1. HfTiGe2Si2 (space group C2, monoclinic): MACE-MPA-0 (machine-learned potential) lowest optical phonon at the zone centre (negative if imaginary) 106.7 cm⁻¹
2. Mn3FeTe4 (space group P-3m1, trigonal): SevenNet-0 (machine-learned potential) lowest optical phonon at the zone centre (negative if imaginary) 53.30 cm⁻¹
3. Li4PCl (space group R-3m, rhombohedral): MACE-MPA-0+D3(BJ) (machine-learned potential) lowest optical phonon at the zone centre (negative if imaginary) 85.65 cm⁻¹
4. Sb4Se3Te3 (space group C2/m, monoclinic): GGA-PBE lowest optical phonon at the zone centre (negative if imaginary) 26.25 cm⁻¹
5. WMoN2 (space group Pmm2, orthorhombic): GGA-PBEsol lowest optical phonon at the zone centre (negative if imaginary) 77.98 cm⁻¹
6. GeSi4C (space group P3m1, trigonal): PET-MAD-S 1.6 (machine-learned potential) lowest optical phonon at the zone centre (negative if imaginary) 102.3 cm⁻¹
7. Hg3Zn2SeTe4 (space group Cm, monoclinic): PET-OMat-S+D3(BJ) (machine-learned potential) lowest optical phonon at the zone centre (negative if imaginary) 17.20 cm⁻¹
8. SnPtS4 (space group C2/m, monoclinic): vdW-DF lowest optical phonon at the zone centre (negative if imaginary) 94.96 cm⁻¹
9. Al4SiO8 (space group C2/m): GGA-PBEsol lowest optical phonon at the zone centre (negative if imaginary) 174.5 cm⁻¹
10. HfTaNbC3 (space group Imm2, orthorhombic): PET-OMAD-S (machine-learned potential) lowest optical phonon at the zone centre (negative if imaginary) 130.4 cm⁻¹
11. P2S3 (space group P-1, triclinic): PET-MAD-S 1.6+D3(BJ) (machine-learned potential) lowest optical phonon at the zone centre (negative if imaginary) 16.82 cm⁻¹
12. MnFe2Ni (space group Pmmm, orthorhombic): PET-OMat-S (machine-learned potential) lowest optical phonon at the zone centre (negative if imaginary) 129.5 cm⁻¹
13. BiSbTe (space group P3m1, trigonal): GGA-PBEsol lowest optical phonon at the zone centre (negative if imaginary) 27.56 cm⁻¹
14. Al5AsSb4 (space group R3m): PET-OMat-S (machine-learned potential) lowest optical phonon at the zone centre (negative if imaginary) 38.03 cm⁻¹
15. MgCd3S2Te2 (space group R3m, rhombohedral): GGA-PBEsol lowest optical phonon at the zone centre (negative if imaginary) 22.47 cm⁻¹
16. HfTi2N3 (space group I4/mmm, tetragonal): PET-MAD-S 1.6 (machine-learned potential) lowest optical phonon at the zone centre (negative if imaginary) 132.3 cm⁻¹
17. HfCoSi (space group F-43m): PET-OMat-S (machine-learned potential) lowest optical phonon at the zone centre (negative if imaginary) 200.0 cm⁻¹
18. HfCoNiSi2 (space group I-4m2, tetragonal): PET-OMat-S (machine-learned potential) lowest optical phonon at the zone centre (negative if imaginary) 135.3 cm⁻¹
19. CoCu (space group P-6m2, hexagonal): GGA-PBEsol lowest optical phonon at the zone centre (negative if imaginary) 125.3 cm⁻¹
20. Ni2GeSi (space group Pmn21, orthorhombic): GGA-PBE lowest optical phonon at the zone centre (negative if imaginary) 119.2 cm⁻¹
21. HfNF (space group P-1, triclinic): PET-MAD-S 1.6 (machine-learned potential) lowest optical phonon at the zone centre (negative if imaginary) 108.7 cm⁻¹
22. MgAl4 (space group C2/m, monoclinic): MEAM (force field) lowest optical phonon at the zone centre (negative if imaginary) 144.2 cm⁻¹
23. HfTiN (space group Cmmm): GGA-PBE lowest optical phonon at the zone centre (negative if imaginary) 53.45 cm⁻¹
24. TiSiN2O (space group Cc, monoclinic): GGA-PBEsol lowest optical phonon at the zone centre (negative if imaginary) 142.9 cm⁻¹